[PBEsol] GaAlSe3 (C2/m): formation energy = -0.6 eV/atom
[LDA] Sr3Zr3In2C2 (P-4m2): formation energy = -0.1 eV/atom
[PBEsol] NaLiTa2O6 (Cmmm): formation energy = -2.7 eV/atom
[PBE] Hf3RuNi2Ge3 (Amm2): formation energy = -0.7 eV/atom
[PET-OMat-S (machine-learned potential)] W2Mo2S7Se (P3m1) (remark: doubtful: it includes the strain energy of another functional's geometry): formation energy = -0.8 eV/atom
[PBE] ordered Ag3Sn0.5Ge0.5 (Pmm2): formation energy = 0.0 eV/atom
[PBEsol] LuYAl2O6 (P-3m1): formation energy = -3.4 eV/atom
[rev-vdW-DF2] Tl2Ga2SeTe3 (Fmm2) (remark: doubtful: it includes the strain energy of another functional's geometry): formation energy = -0.4 eV/atom